First-principles data

Compound  Symmetry  Case  Theory  Volume [Å³/atom]
GaOCl  P21/m, #11  -  r2SCAN+D3(BJ)-ATM+SOC  18
Rh4MnTa3  I4/mmm, #139  -  DFT-HSE06  15
PtAg5  Cmmm, #65  -  DFT-r2SCAN  17
Sc2CSb  P63/mmc, #194  -  DFT-r2SCAN  18
SiAsS  P-1, #2  +1.2% [100] uniaxial strain  rVV10  24
ZnGePAs  R3m, #160  under 4 GPa pressure  HISS  20
Cu4FeS4  I-42m, #121  under 4.5 GPa pressure  DFT-r2SCAN  16
ordered ZnS0.4Te0.6  Imm2, #44  -  Stillinger-Weber (force field)  25
LaYRu2Co2B4  C222  +0.75% uniaxial strain along [100]  DFT-r2SCAN  14
In4N2PAs  I-4, #82  -1.5% (001) biaxial strain  DFT-r2SCAN  20
Al2InAsSb2  P3m1, #156  -  r2SCAN+SOC  29
TiZrSr2O6  C2/m, #12  -0.8% (001) biaxial strain  r2SCAN+D3(BJ)-ATM  13